Ti5GaSb2 (I4/mcm): calculated and measured properties

Lattice constant c
- calculated, r²SCAN: 5.183 Å
- experiment: 5.327 Å (tetragonal)

Lattice constant a
- calculated, r²SCAN: 10.43 Å
- experiment: 10.642 Å (tetragonal)